Relaxed structures from a DFT study of randomly placed F atoms on Si sites in ZrSi2 (Cmcm); 5.9 per 100 lattice sites, or 9% of the Si sites

They can include metastable forms, forms that only their symmetry keeps from distorting, and reference structures, such as a clean host or a free molecule. Many lattices were held, and may come from another functional. Learned potentials proposed many of the starting structures, and made any amorphous part.

A periodic cell (12 F, 124 Si and 68 Zr atoms), relaxed in PBEsol with the lattice free:
204
Lattice="-0.0182 -14.6994 0.0015 3.6437 0.0059 -14.6069 14.6345 0.0175 3.6666" pbc="T T T"
Zr 7.3 -13.159 -13.68
Si 3.583 -8.088 -13.653
Zr 5.405 -5.807 -13.659
Si 7.247 -3.666 -13.682
Si 3.607 -3.647 -13.704
Si 5.42 -0.748 -13.72
Zr 3.626 -13.128 -13.645
Si 5.538 -10.983 -13.601
Si 7.247 -8.125 -13.638
Si 9.118 -13.957 -11.878
Si 5.457 -13.92 -11.865
Si 12.784 -13.95 -11.898
Si 7.271 -11.007 -11.855
Si 10.947 -11.02 -11.867
Si 14.598 -10.98 -11.854
Zr 12.787 -8.866 -11.86
Si 10.896 -6.634 -11.859
Si 5.43 -3.653 -11.87
Si 9.16 -3.656 -11.873
Zr 3.629 -1.514 -11.869
Zr 7.282 -1.537 -11.869
Zr 10.958 -1.511 -11.878
Si 3.578 -11.039 -11.837
Zr 9.1 -8.885 -11.85
Si 3.521 -6.605 -11.804
Si 7.274 -6.539 -11.839
F 12.778 -4.381 -11.849
Zr 5.357 -8.88 -11.737
Zr 10.929 -13.192 -10.062
Zr 14.598 -13.163 -10.109
Si 12.699 -11.052 -10.129
Zr 12.795 -5.713 -10.134
Si 12.837 -0.792 -10.067
Zr 3.65 -13.214 -10.019
Zr 7.29 -13.18 -10.033
Si 5.482 -11.087 -10.025
Si 9.118 -11.036 -10.027
Si 16.366 -10.997 -10.044
Si 10.99 -8.161 -10.03
Si 7.276 -8.081 -10.014
Si 14.594 -7.892 -10.002
Zr 9.152 -5.784 -10.011
Zr 16.415 -5.755 -10.041
Zr 5.455 -5.749 -10.023
Si 7.278 -3.663 -10.031
Si 3.605 -3.638 -10.04
Si 10.894 -3.599 -9.985
Si 14.673 -3.544 -9.991
Si 5.463 -0.804 -10.033
Si 9.14 -0.801 -10.043
Si 16.46 -0.646 -10.018
F 3.783 -8.653 -9.844
F 14.817 -10.452 -8.495
Zr 5.407 -8.912 -8.261
Si 12.823 -3.589 -8.262
Si 5.467 -13.964 -8.181
Si 9.114 -13.902 -8.211
Si 12.815 -13.787 -8.239
Si 16.393 -13.781 -8.175
Si 3.645 -11.089 -8.187
Si 7.286 -11.015 -8.204
Si 10.992 -11.044 -8.237
Zr 12.872 -9.017 -8.229
Zr 9.161 -8.898 -8.229
Zr 16.369 -8.947 -8.196
Si 11.09 -6.602 -8.209
Si 7.347 -6.501 -8.195
Si 3.608 -6.41 -8.225
Si 5.463 -3.636 -8.18
Si 9.163 -3.646 -8.19
Si 16.41 -3.598 -8.221
Zr 3.61 -1.506 -8.197
Zr 7.308 -1.522 -8.217
Zr 10.982 -1.466 -8.188
Zr 14.636 -1.422 -8.183
F 14.565 -6.198 -7.595
F 14.598 -8.573 -6.972
Zr 3.653 -13.165 -6.362
Zr 7.282 -13.167 -6.375
Zr 10.933 -13.149 -6.385
Si 1.837 -10.971 -6.388
Si 9.113 -11.001 -6.369
Si 11.049 -8.187 -6.429
Si 7.32 -8.086 -6.421
Si 3.651 -8.001 -6.432
Zr 1.789 -5.796 -6.385
Zr 5.499 -5.773 -6.423
Zr 12.848 -5.691 -6.373
Zr 16.33 -5.686 -6.385
Si 7.402 -3.682 -6.444
Si 11.001 -3.565 -6.405
Si 5.468 -0.904 -6.358
Si 9.14 -0.761 -6.372
Si 16.427 -0.7 -6.352
Si 12.806 -0.636 -6.365
Zr 14.599 -13.142 -6.3
Si 12.735 -11.051 -6.337
Si 16.524 -11.064 -6.273
Si 5.477 -11.018 -6.346
Zr 9.3 -5.798 -6.34
Si 3.638 -3.649 -6.35
Si 14.626 -3.504 -6.332
Si 1.764 -0.732 -6.335
F 11.305 -5.999 -4.788
Zr 5.483 -8.835 -4.662
Si 5.464 -14.014 -4.583
Si 3.577 -10.951 -4.591
Si 7.35 -10.964 -4.615
Si 10.985 -10.986 -4.578
Si 14.638 -10.958 -4.586
Zr 9.151 -8.866 -4.593
Zr 12.828 -8.88 -4.581
Zr 16.574 -8.865 -4.642
Zr 1.823 -8.823 -4.609
Si 14.627 -6.696 -4.597
Si 9.179 -3.639 -4.557
Zr 10.992 -1.455 -4.56
Si 9.116 -13.894 -4.535
Si 12.759 -13.881 -4.502
Si 16.433 -13.858 -4.51
Si 1.805 -13.825 -4.538
Si 7.348 -6.568 -4.547
Si 3.68 -6.495 -4.544
Si 1.804 -3.672 -4.548
Si 12.816 -3.588 -4.541
Si 16.456 -3.619 -4.505
Zr 3.538 -1.516 -4.525
Zr 7.39 -1.538 -4.534
Zr 14.549 -1.47 -4.433
F 5.98 -3.644 -4.033
Si 1.856 -10.951 -2.75
Si 12.775 -10.961 -2.75
Si 3.687 -8.164 -2.753
Si 14.655 -8.127 -2.774
Si 10.93 -8.012 -2.795
Zr 12.742 -5.827 -2.839
Si 11.07 -3.609 -2.799
Zr 3.657 -13.124 -2.727
Zr 7.282 -13.133 -2.727
Zr 10.937 -13.086 -2.73
Zr 14.617 -13.041 -2.708
F 5.459 -11.861 -2.74
Si 9.075 -10.982 -2.747
Si 7.253 -8.186 -2.742
Zr 1.79 -5.836 -2.734
Zr 5.478 -5.786 -2.698
Zr 9.137 -5.762 -2.725
Si 3.547 -3.674 -2.684
Si 7.297 -3.672 -2.74
Si 14.637 -3.707 -2.719
Si 5.476 -0.801 -2.727
Si 9.251 -0.757 -2.68
Si 1.717 -0.704 -2.736
F 13.031 -1.295 -2.598
F 8.676 -3.741 -1.468
Zr 12.764 -8.827 -0.966
Si 5.469 -14.003 -0.875
Si 1.775 -13.829 -0.908
Si 9.141 -13.844 -0.902
Si 12.797 -13.795 -0.884
Si 7.337 -10.978 -0.876
Si 10.979 -10.981 -0.903
Si 14.608 -10.937 -0.883
Zr 5.452 -8.865 -0.852
Zr 9.137 -8.863 -0.933
Zr 1.831 -8.841 -0.872
Si 3.625 -6.598 -0.906
Si 7.31 -6.565 -0.903
Si 14.605 -6.593 -0.919
Si 10.916 -6.527 -0.921
Si 12.778 -3.778 -0.91
Si 1.798 -3.68 -0.92
Si 5.482 -3.652 -0.894
Zr 14.496 -1.555 -0.896
Zr 3.59 -1.53 -0.913
Zr 7.325 -1.546 -0.912
Zr 11.317 -1.421 -0.928
Si 3.536 -10.989 -0.83
Si 12.734 -10.934 0.842
Si 11.011 -3.671 0.801
Zr 7.295 -13.165 0.906
Zr 10.952 -13.083 0.927
Zr 14.62 -13.032 0.899
Si 5.468 -11.018 0.874
Si 9.1 -10.998 0.87
Si 14.607 -8.177 0.938
Si 7.306 -8.14 0.905
Si 10.949 -8.122 0.876
Zr 12.806 -5.859 0.901
Zr 5.431 -5.815 0.927
Si 7.178 -3.67 0.92
Si 14.627 -3.707 0.923
F 12.821 -1.367 0.909
Si 5.483 -0.855 0.913
Si 9.251 -0.824 0.856
Zr 9.116 -5.752 0.992
Zr 11.169 -1.458 2.639
Si 12.817 -13.906 2.72
Si 10.996 -6.616 2.706
Si 12.739 -3.714 2.692
Zr 14.541 -1.542 2.701
Zr 12.723 -8.84 2.766
Si 14.598 -6.563 2.751
F 14.084 -11.185 3.364

A periodic cell (12 F, 124 Si and 68 Zr atoms), relaxed in PBEsol with the lattice free:
204
Lattice="3.6443 0.0097 -14.6796 14.6222 0.025 3.6813 -0.0238 -14.6663 3.6739" pbc="T T T"
Si 5.486 -0.7 -13.77
Si 3.629 -10.983 -11.921
Zr 5.408 -8.845 -11.925
Si 3.622 -6.47 -11.933
F 7.232 -5.929 -11.918
Si 5.439 -3.565 -11.919
Si 8.983 -3.575 -11.936
Zr 10.98 -1.63 -11.889
Zr 3.659 -1.467 -11.911
Zr 7.262 -1.431 -11.916
F 11.85 -3.639 -10.739
Zr 8.966 -5.796 -10.177
Zr 5.53 -5.739 -10.167
Zr 3.618 -13.102 -10.083
Zr 7.316 -13.108 -10.072
Si 5.462 -10.971 -10.095
Si 9.122 -10.97 -10.094
Si 3.618 -8.065 -10.12
Si 7.274 -8.08 -10.123
Si 10.953 -8.069 -10.095
Zr 12.792 -5.721 -10.082
Si 3.636 -3.625 -10.097
Si 7.304 -3.564 -10.102
Si 18.219 -3.569 -10.095
Si 9.157 -0.852 -10.063
Si 12.812 -0.804 -10.061
Si 16.439 -0.834 -10.086
Si 5.456 -0.718 -10.1
F 14.478 -4.31 -10.011
Zr 12.863 -8.79 -8.392
Si 12.751 -13.959 -8.27
Si 3.62 -10.975 -8.261
Si 7.285 -10.971 -8.251
Si 14.665 -11.029 -8.295
Si 10.917 -10.909 -8.286
Zr 16.379 -8.852 -8.298
Zr 5.449 -8.841 -8.269
Zr 9.1 -8.821 -8.269
Si 7.275 -6.581 -8.292
Si 3.637 -6.52 -8.284
Si 10.934 -6.473 -8.284
Si 9.149 -3.666 -8.316
Si 5.454 -3.643 -8.26
Si 9.163 -13.937 -8.203
Si 5.45 -13.814 -8.248
Si 14.578 -6.531 -8.195
Si 16.492 -3.573 -8.162
Zr 3.661 -1.523 -8.238
Zr 7.256 -1.487 -8.237
Zr 10.938 -1.487 -8.179
Zr 14.64 -1.488 -8.176
Si 12.741 -3.603 -8.011
Si 10.998 -8.161 -6.47
Zr 5.452 -5.804 -6.466
Si 7.311 -3.653 -6.476
Zr 3.597 -13.075 -6.432
Zr 7.284 -13.085 -6.405
Zr 10.97 -13.076 -6.397
Zr 14.58 -13.096 -6.394
F 12.787 -11.789 -6.404
Si 5.447 -10.967 -6.435
Si 9.165 -10.955 -6.42
Si 16.382 -10.957 -6.411
Si 3.624 -8.082 -6.439
Si 7.266 -8.115 -6.428
Si 14.561 -8.108 -6.426
Zr 9.095 -5.798 -6.449
Zr 12.769 -5.763 -6.379
Zr 16.427 -5.739 -6.399
Si 3.624 -3.651 -6.421
Si 10.892 -3.65 -6.41
Si 14.612 -3.629 -6.413
Si 12.782 -0.852 -6.377
Si 1.866 -0.808 -6.407
Si 9.078 -0.737 -6.394
Si 5.431 -0.555 -6.401
Si 16.451 -0.649 -6.357
Si 9.115 -13.868 -4.586
Si 16.407 -13.895 -4.577
Si 5.389 -13.844 -4.606
Si 7.274 -10.959 -4.593
Si 3.608 -10.899 -4.627
Zr 1.785 -8.759 -4.598
Zr 5.438 -8.829 -4.595
Zr 9.091 -8.816 -4.609
Zr 12.766 -8.823 -4.555
Zr 16.433 -8.791 -4.606
Si 10.935 -6.575 -4.616
Si 3.62 -6.512 -4.596
Si 7.263 -6.539 -4.606
Si 14.588 -6.526 -4.577
Si 5.459 -3.753 -4.645
Si 1.859 -3.662 -4.564
Si 9.065 -3.649 -4.612
Si 12.786 -3.625 -4.558
Si 16.444 -3.627 -4.552
Zr 3.731 -1.577 -4.573
Zr 7.188 -1.56 -4.594
Zr 10.898 -1.514 -4.567
Zr 14.619 -1.527 -4.552
Si 12.775 -13.954 -4.511
Si 10.881 -10.943 -4.522
Si 14.645 -10.943 -4.517
F 5.465 -1.08 -3.332
Zr 3.456 -13.059 -2.914
Zr 7.235 -13.076 -2.787
Si 3.598 -8.085 -2.772
Si 7.272 -8.072 -2.754
Si 10.925 -8.116 -2.769
Zr 9.094 -5.801 -2.798
Si 7.23 -3.681 -2.769
Si 9.028 -0.737 -2.779
Zr 10.933 -13.102 -2.719
Zr 14.628 -13.074 -2.691
Si 5.415 -10.982 -2.73
Si 12.76 -10.969 -2.74
Si 9.115 -10.942 -2.736
Si 16.385 -10.898 -2.736
Si 1.735 -10.836 -2.73
Si 14.589 -8.055 -2.744
Zr 1.785 -5.768 -2.719
Zr 5.437 -5.826 -2.741
Zr 12.754 -5.771 -2.744
Zr 16.414 -5.768 -2.736
Si 3.685 -3.671 -2.697
Si 10.935 -3.656 -2.742
Si 14.601 -3.632 -2.709
Si 12.795 -0.76 -2.743
Si 1.93 -0.727 -2.745
Si 9.064 -3.644 -1.16
Si 3.558 -10.924 -1.02
Si 7.31 -10.913 -1
Si 14.617 -10.856 -0.961
Zr 5.43 -8.81 -0.995
Si 12.827 -3.588 -0.963
Zr 7.294 -1.53 -0.958
Zr 10.92 -1.496 -0.987
Si 1.901 -13.878 -0.943
Si 12.784 -13.935 -0.929
Si 9.015 -13.801 -0.903
Si 10.883 -10.93 -0.95
Zr 1.772 -8.793 -0.904
Zr 9.091 -8.785 -0.912
Zr 12.754 -8.799 -0.948
Si 3.605 -6.591 -0.878
Si 10.923 -6.586 -0.942
Si 7.234 -6.486 -0.859
Si 14.552 -6.499 -0.86
Si 5.504 -3.689 -0.872
Si 1.82 -3.639 -0.909
Zr 3.676 -1.506 -0.891
Zr 14.695 -1.493 -0.91
F 16.317 -13.224 -0.658
F 5.493 -13.446 -0.344
Zr 10.907 -13.078 0.914
Zr 3.763 -13 0.887
Zr 7.188 -12.99 0.93
Zr 14.686 -13.041 0.864
F 12.818 -11.901 0.946
Si 1.831 -10.959 0.898
Si 9.09 -10.941 0.915
Si 7.21 -8.189 0.91
Si 3.654 -8.141 0.932
Si 10.968 -8.128 0.939
Zr 9.12 -5.758 0.895
Zr 12.681 -5.679 0.94
F 10.763 -4.301 0.891
Si 3.647 -3.577 0.927
Si 14.574 -3.596 0.946
Si 12.796 -0.877 0.907
Si 9.135 -0.828 0.902
Si 14.5 -8.11 0.976
Zr 5.293 -5.81 1.01
Zr 1.837 -5.733 0.962
Si 5.538 -0.866 0.967
F 5.471 -11.593 1.124
F 8.251 -3.672 1.55
Si 9.081 -13.866 2.744
Si 1.865 -13.816 2.74
Zr 9.086 -8.798 2.736
Si 7.248 -6.553 2.724
Si 9.606 -3.684 2.746
Zr 14.692 -1.443 2.747
Si 5.484 -14.074 2.801
Si 12.784 -13.958 2.793
Si 3.562 -10.961 2.838
Si 7.37 -10.955 2.848
Si 10.88 -10.974 2.807
Si 14.62 -10.907 2.819
Zr 5.466 -8.871 2.805
Si 10.9 -6.68 2.789
Si 14.531 -6.453 2.767
Si 12.871 -3.522 2.762
Zr 11.018 -1.412 2.76
Zr 12.678 -8.82 2.946
Zr 10.938 -13.16 4.588
Zr 7.292 -13.114 4.61
Zr 14.652 -13.099 4.569
Si 12.781 -11.056 4.598
Si 9.143 -10.985 4.577
Si 14.572 -8.006 4.613
Zr 12.717 -5.641 4.608
F 11.196 -8.638 4.773
Si 12.794 -13.891 6.426

A periodic cell (12 F, 124 Si and 68 Zr atoms), relaxed in PBEsol with the lattice free:
204
Lattice="3.685 0.01 -14.6043 -14.6799 0.0047 -3.6362 -3.6728 14.718 -0.0072" pbc="T T T"
Si -9.247 3.668 -17.442
Zr -11.015 1.528 -17.315
Si -11.028 6.547 -17.309
Zr -12.847 8.915 -17.284
Si -10.994 11.048 -17.339
Si -12.852 13.93 -17.279
Si -1.819 0.779 -15.503
Si -9.124 0.909 -15.511
Si -5.514 0.905 -15.511
Si -10.977 3.668 -15.494
Si -3.693 3.682 -15.488
F -7.316 4.548 -15.503
Zr -9.158 5.785 -15.491
Zr -5.509 5.824 -15.477
Si -11.003 8.078 -15.453
Si -7.35 8.18 -15.484
Si -3.655 8.157 -15.463
Si -12.841 11.06 -15.49
Si -9.17 11.058 -15.491
Si -5.493 11.067 -15.506
Zr -14.727 13.166 -15.469
Zr -11.003 13.21 -15.505
Zr -7.328 13.189 -15.537
Zr -3.64 13.195 -15.525
Zr -12.861 5.781 -15.414
Zr -1.844 5.826 -15.435
Zr -11 1.526 -13.681
Zr -3.639 1.522 -13.661
Zr 0.018 1.514 -13.675
Si -12.794 3.588 -13.671
Si -1.814 3.667 -13.679
Si 1.849 3.692 -13.723
Si -3.698 6.574 -13.651
Zr -5.519 8.946 -13.662
Zr -1.785 8.898 -13.676
Si -14.638 10.979 -13.667
Si -11.003 11.127 -13.69
Si -7.346 11.063 -13.694
Si -3.646 11.058 -13.694
Si 0.024 11.052 -13.686
Si -5.479 13.914 -13.692
Si -12.873 13.992 -13.712
Si -9.161 13.995 -13.707
Si -1.817 13.999 -13.708
Zr -7.33 1.515 -13.629
Si -9.23 3.645 -13.62
Si -5.428 3.656 -13.607
Si -10.963 6.565 -13.624
Si 0.038 6.634 -13.647
Si -7.346 6.725 -13.61
Zr -12.708 8.962 -13.611
Zr -9.227 8.956 -13.609
Si -7.325 3.614 -11.898
Si -0.01 3.646 -11.858
Si -10.969 3.677 -11.865
Zr -12.879 5.755 -11.901
Zr -1.816 5.829 -11.891
F -10.959 8.749 -11.853
Si -1.812 10.994 -11.852
Si -12.837 11.114 -11.853
Zr -14.736 13.166 -11.923
Zr -11.026 13.24 -11.862
Zr -7.32 13.201 -11.891
Zr -3.6 13.177 -11.869
Si 1.851 0.719 -11.835
Si -9.194 0.801 -11.841
Si -5.48 0.809 -11.828
Si -1.829 0.756 -11.838
Si -3.673 3.692 -11.823
Zr -9.059 5.771 -11.8
Zr -5.591 5.807 -11.793
Si 0.051 8.104 -11.785
Si -3.676 8.167 -11.848
Si -7.348 8.276 -11.801
Si -9.155 11.142 -11.847
Si -5.47 11.08 -11.83
F -7.262 6.01 -10.283
Zr 0.005 1.507 -10.054
Si -5.591 3.636 -10.082
Si -1.721 3.68 -10.098
Si -10.969 6.563 -10.054
Zr -1.79 8.831 -10.055
Zr -12.789 8.903 -10.116
Zr -9.299 8.951 -10.113
Si -3.563 10.988 -10.109
Si -7.394 11.062 -10.09
Si -9.18 13.878 -10.051
Si -16.458 14.032 -10.069
Zr -7.357 1.514 -10.028
Zr -11.019 1.555 -10.01
Zr -3.65 1.56 -9.999
Si -12.861 3.692 -9.97
Si -9.204 3.659 -9.992
F 0.397 6.008 -10.012
Si -3.652 6.535 -10.042
Si -14.674 6.608 -10.03
Zr -5.458 8.992 -9.988
Si -14.661 11.028 -10.031
Si -11.03 11.103 -9.977
Si -5.443 13.796 -10.036
Si -12.858 13.921 -10.027
F -1.845 13.323 -9.864
Si -1.77 0.696 -8.258
Si -10.969 3.728 -8.253
Zr -12.834 5.854 -8.25
Zr -5.629 5.876 -8.278
Si -7.416 7.991 -8.333
Si 0.06 8.061 -8.266
Si -12.916 10.998 -8.261
Si -9.044 11.015 -8.292
Zr -3.468 13.133 -8.288
Si -5.555 0.709 -8.236
Si -12.844 0.756 -8.203
Si -9.21 0.801 -8.197
Si 1.862 0.843 -8.23
F -3.662 2.929 -8.226
Si -0.009 3.631 -8.226
Si -7.335 3.68 -8.216
Zr -9.167 5.841 -8.188
Zr -1.726 5.842 -8.244
Si -11.028 8.103 -8.199
Si -3.601 8.06 -8.216
Si -14.659 8.181 -8.216
Si -1.729 10.913 -8.24
Zr -14.692 13.172 -8.227
Zr -11.018 13.162 -8.157
Zr -7.373 13.211 -8.212
F -5.417 10.288 -8.117
F -3.886 11.915 -6.623
Zr -3.681 1.561 -6.491
Zr -5.575 8.939 -6.471
Zr 0.02 1.531 -6.417
Zr -7.366 1.559 -6.402
Si -9.24 3.714 -6.369
Si -5.581 3.769 -6.36
Si -3.666 6.539 -6.426
Si -14.642 6.658 -6.375
Si -7.339 6.674 -6.375
Zr -12.901 8.9 -6.385
Zr -9.121 8.89 -6.413
Zr -1.742 8.857 -6.421
Si -14.699 11.038 -6.395
F -10.977 11.799 -6.402
Si -16.545 13.929 -6.402
Si -12.903 13.992 -6.377
Si -9.144 13.993 -6.369
Si -5.548 14.045 -6.381
Zr -11.034 1.588 -6.343
F -12.792 2.911 -6.288
Si -1.75 3.732 -6.314
Si -11.049 6.522 -6.349
Si -7.477 11.069 -6.334
Si -3.741 3.624 -4.729
Si -3.682 8.524 -4.674
Zr -3.685 13.16 -4.652
Si -9.172 0.824 -4.552
Si -5.501 0.844 -4.581
Si -1.836 0.939 -4.554
Si -7.319 3.719 -4.563
Si -0.008 3.698 -4.631
Si -11.02 8.236 -4.591
Si -1.844 10.994 -4.567
Zr -11.026 13.146 -4.596
Zr -7.331 13.197 -4.557
Si -12.859 0.689 -4.507
Si -14.732 3.674 -4.462
Zr -5.46 5.849 -4.533
Zr -1.917 5.836 -4.527
Zr -12.857 5.87 -4.497
Zr -9.149 5.875 -4.535
Si -14.686 8.147 -4.507
Si -7.325 8.204 -4.529
Si -16.535 11.03 -4.537
Si -12.909 11.005 -4.52
Si -9.1 11.021 -4.489
Si -5.553 10.996 -4.517
Zr -14.702 13.172 -4.549
Si -10.941 3.746 -4.41
F -3.718 6.284 -3.295
Zr -11.012 1.536 -2.773
Si -9.093 3.691 -2.789
Si -11.011 6.687 -2.751
Si -11.035 11.025 -2.776
Si -3.682 11.042 -2.787
Si -9.187 13.953 -2.768
Si -5.484 13.974 -2.778
Zr -3.726 1.523 -2.749
Zr -7.307 1.555 -2.733
Zr 0.073 1.617 -2.732
Si -5.455 3.692 -2.731
F -1.98 4.658 -2.733
Si -7.301 6.603 -2.694
Zr -12.876 8.887 -2.672
Zr -9.166 8.895 -2.697
Zr -5.503 8.909 -2.694
Zr -1.823 8.924 -2.719
Si -7.319 11.03 -2.746
Si -12.845 13.97 -2.734
Si -1.824 0.87 -0.964
Zr -1.877 5.811 -0.919
Si -3.653 8.011 -0.949
Si -5.493 11.03 -0.889
Zr -3.684 13.182 -0.911
Si -3.747 3.653 -0.84
